{"formula": "C2N3V2W3", "sg": "P3m1, trigonal", "case": "substitutional sulfur impurity at the nitrogen site (S(N)) (next to 6 W), site fraction 1/12", "xc": "r2SCAN meta-GGA", "substitution energy [eV]": 3.20}
{"formula": "Nb6CP2", "sg": "C2/m", "case": "Ti substituting for Nb (14-fold site), 1 in 18", "xc": "HSE06 hybrid DFT", "remark": "doubtful: it includes the strain energy of another functional's geometry", "substitution energy [eV]": -0.40}